Simulation summary

zinc monoxide, S atom occupying an O lattice site paired with a S atom occupying an O lattice site (S_O–S_O), charge +1, spin 1/2, about Cs symmetry, nucleus: Zn with 3 O at 1.93 to 1.94 Å and 1 S at 2.34 Å, 2.34 Å from the atom with the most spin, mean of 2 alike
functional: PBEsol on HSE06 geometries
remark: this charge is never the stable one
zinc-67 nuclear quadrupole coupling constant (NQCC): 24.8 MHz
spin density integrated over the atom's Voronoi cell: 0.037 electrons